Computed values

As4S3Se3 (Cm), sheet, 3 layers
functional: PBEsol+D3(BJ)
remark: doubtful
ionization potential: 4.85 eV

Ge4SSe3, 2D form
functional: DFT-PBE
ionization potential: 4.58 eV

Al2Ge2O7 (C2/c), (001) surface, 13.7 Å film
functional: r2SCAN+rVV10
ionization potential: 8.31 eV

HgSe2Zn (R3m, #160), (11-20) surface, film thickness 10.4 Å
functional: DFT (LDA)
ionization potential: 5.50 eV

Al4As2PSb (R3m, #160), (11-20) surface, film thickness 6.1 Å
functional: HSEsol
remark: doubtful: the step to a band edge, which was taken from another method's bands, may not hold here
ionization potential: 5.60 eV

AlSe (C2/m), sheet, 1 layer
functional: PBE0@PBE
ionization potential: 5.87 eV

PbCa2F6 (P-3m1), (10-10) surface, 10.3 Å film
functional: PBE0@PBE
ionization potential: 8.12 eV

Ge2SeSnTe2 (Cm, #8), (010) surface, film thickness 6.3 Å
functional: HSE06@PBE
ionization potential: 5.12 eV

PtS3SeSn (Pm, #6), 2D form, 2-layer-thick film
functional: DFT (LDA)
remark: doubtful
ionization potential: 6.31 eV

MgO4Zn3 (P3m1, #156), (11-20) surface, film thickness 6.6 Å
functional: HSE06@PBE
ionization potential: 7.43 eV

Al5As4P (Imm2, #44), (100) surface, film thickness 8.0 Å
functional: HSE06@PBE
ionization potential: 5.86 eV

GeSe2 (I-42d), (110) surface, 8.6 Å film
functional: DFT-PBE
ionization potential: 6.11 eV

Janus SnSSe (P3m1), sheet, 2 layers
functional: HSE06@PBE
remark: doubtful
ionization potential: 6.83 eV

Ge2Sc2Se5 (P-3m1, #164), 2D form, 2-layer-thick film
functional: DFT-HSE06
ionization potential: 6.00 eV

RbPb2AsBr2 (P-6m2), (11-20) surface, 8.6 Å film
functional: r2SCAN+rVV10
ionization potential: 4.21 eV

ScVAs2Br2 (Pm), sheet, 1 layer
functional: PBE+D3(BJ)
remark: doubtful
ionization potential: 5.52 eV

wurtzite zinc sulfide (P6_3mc, #186), (10-10) surface, film thickness 13.1 Å
functional: HSE06@PBE
ionization potential: 6.79 eV
experiment: ZnS (phase not stated): ionisation energy = 7.6 eV

cesium magnesium chloride (CsMgCl3) (P6_3/mmc, #194), (10-10) surface, film thickness 12.5 Å
functional: PBE0@PBE
ionization potential: 7.64 eV

germanium dioxide (GeO2), (001)-oriented film, with a thickness of about 11 Å
functional: PBE0@PBE
ionization potential: 9.94 eV

rock-salt AgCl (Fm-3m), (001) surface, 14.0 Å film
functional: DFT-PBE
ionization potential: 5.52 eV
experiment: AgCl (Fm-3m): ionisation energy = 6 eV (photoemission threshold)

boron phosphide (BP) (P6_3/mmc, #194), 2D form, 2-layer-thick film
functional: DFT-PBEsol
ionization potential: 5.22 eV

barium selenite (BaSeO3) (P2_1/m, #11), (100) surface, film thickness 8.9 Å
functional: DFT-PBEsol
ionization potential: 5.01 eV

MoSeTe (C2/m, #12), 2D form, 2-layer-thick film
functional: rev-vdW-DF2
ionization potential: 5.13 eV

boron nitride (BN), 2D form
functional: DFT-HSE06
ionization potential: 6.56 eV